Simulation summary

transition-state theory on HSE06-D3(BJ)//r²SCAN+rVV10 (no better than guessing on published processes) gives the initial uptake of SiH3Cl with no inhibitor on bare (100)-oriented Ge substrate with p(2×2)-ordered buckled dimers vs. an a-SiO2 substrate with 4.1 surface OH groups/nm² (10 Pa precursor partial pressure) (remark: r2SCAN+rVV10 missed its lab check on sticking probabilities; first steps on ideal surfaces, not a film's selectivity; one patch of a glass that a learned potential made; the limits are for a further step that takes 1 s or no time; the slab has a lower form; this approach missed its lab check on selectivity) a lower limit of log10 of the uptake rate on bare Ge over that on SiO2 (400 °C) of 4.3, a lower limit of log10 of the uptake rate on bare Ge over that on SiO2 (500 °C) of 2.4, a lower limit of log10 of the uptake rate on bare Ge over that on SiO2 (600 °C) of 0.9, a upper limit of log10 of the uptake rate on bare Ge over that on SiO2 (400 °C) of 6.0, a upper limit of log10 of the uptake rate on bare Ge over that on SiO2 (500 °C) of 5.2 and a upper limit of log10 of the uptake rate on bare Ge over that on SiO2 (600 °C) of 4.6.